DFT results

Within BEEF-vdW, W3Pt [P2/m] is found to have a volume of 16.1 Å³ per atom.

CaRuNiSi2 [I-4m2] was studied in r²SCAN, where its volume equals 15.9 Å³ per atom.